Task: estimate the r2SCAN disordered spins result for CaGd3Y4N8 in I4/mmm (transition: Curie).
Answer: mean-field Curie temperature from disordered spins 258 K

Task: estimate the r2SCAN disordered spins result for RbMnZnAs2 in I-4m2, tetragonal (transition: Curie).
Answer: mean-field Curie temperature from disordered spins 1110 K